At the DFT-PBEsol level, randomly distributed Pt vacancies in platinum silicide (PtSi) (Pnma, orthorhombic) (concentration 6% on the platinum sublattice, 3.0 per 100 sites overall) (remark: the perfect host distorts too) shows a typical distance from Pt to the nearest Pt of 2.85 Å, a typical distance from Pt to the nearest Si of 2.41 Å and a typical distance from Si to the nearest Si of 2.82 Å. At the LC-ωPBE-D3(BJ)/SMD//B3LYP-D4 level, SiH2(GeH3)-H + H2O (aqueous Si-H cleavage, SiGe cluster model) (+3 explicit H2O, pure H2O, direct, no adduct) (remark: this method missed its lab check) shows a Gibbs energy of the reactant complex relative to the separated reactants (25 °C) of 21.8 kJ/mol, a Gibbs energy of the transition state relative to the separated reactants (Si-O forms, Si-H breaks and 4 H transfers, 25 °C) of 128.1 kJ/mol and a Gibbs energy of the product complex relative to the separated reactants (25 °C) of -31.7 kJ/mol.